Calculated properties

* amorphous In-Ga oxide (In:Ga = 1:1), O atom (neighbours Ga at 2.07 Å (which has 5 O), In at 2.17 Å (6 O), In at 2.20 Å (6 O), In at 2.34 Å (4 O); 4.18 Å from the defect) at an O vacancy holding one H (charge 0; as H on metal; the missing O was bonded to 1 In and 2 Ga; nearest metals In at 2.1 Å, Ga at 2.1 Å, Ga at 2.2 Å, Ga at 3.1 Å and In at 3.4 Å): HSE06 on r2SCAN geometries (remark: not checked against measurements; a learned potential made the glass; this form is never the stable one in HSE06) isotropic ¹⁷O hyperfine coupling -85.0 MHz, principal ¹⁷O hyperfine value (smallest in size) -74.0 MHz, principal ¹⁷O hyperfine value (middle in size) -74.0 MHz, principal ¹⁷O hyperfine value (largest in size) -107 MHz
* low-density amorphous InGaZnO₄ (5.24 g/cm³), O atom (neighbours Zn at 1.98 Å (which has 4 O), Zn at 1.99 Å (4 O), In at 2.20 Å (3 O), In at 2.30 Å (6 O); 5.43 Å from the defect) at an O vacancy holding one H (charge 0; as H on metal; the missing O was bonded to 2 Ga and 1 Zn; nearest metals Zn at 1.8 Å, Ga at 2.0 Å, Ga at 2.8 Å, Ga at 3.7 Å and Ga at 4.0 Å): LAK on r2SCAN geometries (remark: not checked against measurements; a learned potential made the glass; this form is never the stable one in HSE06) isotropic ¹⁷O hyperfine coupling -76.0 MHz, principal ¹⁷O hyperfine value (smallest in size) -66.0 MHz, principal ¹⁷O hyperfine value (middle in size) -66.0 MHz, principal ¹⁷O hyperfine value (largest in size) -98.0 MHz
* amorphous In-Zn-O with In:Zn = 1:3, O atom (neighbours Zn at 1.87 Å (which has 3 O), Zn at 1.94 Å (4 O), Zn at 2.03 Å (4 O), Zn at 2.04 Å (4 O); 2.04 Å from the defect) at an O vacancy holding one H (charge 0; as H on metal; the missing O was bonded to 4 Zn; nearest metals Zn at 1.9 Å, Zn at 2.1 Å, Zn at 2.1 Å, Zn at 2.7 Å and Zn at 3.3 Å): HSE06 on r2SCAN geometries (remark: not checked against measurements; a learned potential made the glass; the structure isn't a minimum in HSE06; it may ionize in a larger cell; this form is never the stable one in HSE06) isotropic ¹⁷O hyperfine coupling -35.3 MHz, principal ¹⁷O hyperfine value (smallest in size) -28.1 MHz, principal ¹⁷O hyperfine value (middle in size) -28.2 MHz, principal ¹⁷O hyperfine value (largest in size) -49.5 MHz
* amorphous In-Ga-Zn oxide (In:Ga:Zn = 1:4:1), O atom (neighbours Ga at 1.89 Å (which has 4 O), Ga at 2.00 Å (5 O), Ga at 2.01 Å (4 O), In at 2.43 Å (6 O); 2.69 Å from the defect) at an O vacancy holding one H (charge 0; as H on metal; the missing O was bonded to 2 Ga; nearest metals Ga at 1.7 Å, Ga at 2.1 Å, Ga at 2.7 Å, Zn at 2.8 Å and Zn at 3.1 Å): r2SCAN (remark: not checked against measurements; a learned potential made the glass; it may ionize in a larger cell; this form is never the stable one in HSE06) isotropic ¹⁷O hyperfine coupling -82.4 MHz, principal ¹⁷O hyperfine value (smallest in size) -75.1 MHz, principal ¹⁷O hyperfine value (middle in size) -75.1 MHz, principal ¹⁷O hyperfine value (largest in size) -97.0 MHz
* a-In–Ga–Zn–O with cation ratio In:Ga:Zn = 3:1:2, O atom (neighbours Ga at 1.85 Å (which has 3 O), Zn at 1.99 Å (4 O), In at 2.22 Å (6 O); 2.9 Å from the defect) at an O vacancy with one H 3.6 Å away (charge 0; as H on metal; the missing O was bonded to 3 In and 1 Ga; the metals nearest to the vacant site are Zn at 1.7 Å, Ga at 1.8 Å, In at 2.5 Å, Zn at 2.9 Å and Zn at 3.5 Å): LAK on r2SCAN geometries (remark: not checked against measurements; a learned potential made the glass; this form is never the stable one in HSE06) isotropic ¹⁷O hyperfine coupling -53.0 MHz, principal ¹⁷O hyperfine value (smallest in size) -42.6 MHz, principal ¹⁷O hyperfine value (middle in size) -43.0 MHz, principal ¹⁷O hyperfine value (largest in size) -73.4 MHz
* amorphous Ga-Zn oxide (Ga:Zn = 1:5), O atom (neighbours Ga at 1.85 Å (which has 4 O), Zn at 1.96 Å (3 O), Zn at 2.00 Å (4 O), Zn at 2.01 Å (4 O); 5.38 Å from the defect) at an O vacancy holding one H (charge 0; as H on metal; the missing O was bonded to 4 Zn; nearest metals Zn at 1.8 Å, Zn at 1.9 Å, Zn at 2.1 Å, Zn at 2.4 Å and Zn at 3.6 Å): r2SCAN (remark: not checked against measurements; a learned potential made the glass; this form is never the stable one in HSE06) isotropic ¹⁷O hyperfine coupling -48.7 MHz, principal ¹⁷O hyperfine value (smallest in size) -38.7 MHz, principal ¹⁷O hyperfine value (middle in size) -38.8 MHz, principal ¹⁷O hyperfine value (largest in size) -68.4 MHz
* amorphous In-Ga-O with In:Ga = 1:5, O atom (neighbours Ga at 1.80 Å (which has 4 O), Ga at 1.98 Å (5 O), In at 2.19 Å (4 O); 2.37 Å from the defect) at an O vacancy with one H 2.8 Å away (charge 0; as H on metal; the missing O was bonded to 1 In and 2 Ga; the metals nearest to the vacant site are Ga at 2.1 Å, In at 2.2 Å, Ga at 2.6 Å, In at 2.8 Å and Ga at 3.2 Å): LAK on r2SCAN geometries (remark: not checked against measurements; a learned potential made the glass; this form is never the stable one in HSE06) isotropic ¹⁷O hyperfine coupling -40.8 MHz, principal ¹⁷O hyperfine value (smallest in size) -28.9 MHz, principal ¹⁷O hyperfine value (middle in size) -29.4 MHz, principal ¹⁷O hyperfine value (largest in size) -64.1 MHz
* a-In–Ga–Zn–O with cation ratio In:Ga:Zn = 1:1:4, O atom (neighbours Zn at 1.90 Å (which has 4 O), Zn at 1.95 Å (4 O), Zn at 1.97 Å (4 O), Zn at 2.10 Å (4 O); 3.32 Å from the defect) at an O vacancy with one H 2.2 Å away (charge 0; as H on metal; the missing O was bonded to 4 Zn; the metals nearest to the vacant site are Zn at 1.5 Å, Zn at 2.3 Å, Zn at 2.9 Å, Zn at 3.1 Å and Zn at 3.2 Å): HSE06 on r2SCAN geometries (remark: not checked against measurements; a learned potential made the glass; it may ionize in a larger cell; this form is never the stable one in HSE06) isotropic ¹⁷O hyperfine coupling -48.6 MHz, principal ¹⁷O hyperfine value (smallest in size) -42.4 MHz, principal ¹⁷O hyperfine value (middle in size) -42.6 MHz, principal ¹⁷O hyperfine value (largest in size) -60.9 MHz